Simulation summary

LAK on r²SCAN geometries gives an O atom (bonded to 1 Ga and 2 Zn; 3.91 Å from the defect) at an O vacancy (charge +2; the missing O was bonded to 1 In, 1 Ga and 1 Zn; nearest metals Zn at 2.3 Å, Zn at 2.8 Å, Ga at 3.0 Å, Ga at 3.0 Å and In at 3.2 Å) in melt-quenched amorphous InGaZnO4 (quench rate 3 K/ps) (remark: such values missed their lab check; a learned potential made the glass) an electric quadrupole coupling constant C_Q of the O-17 nucleus of 3.78 MHz.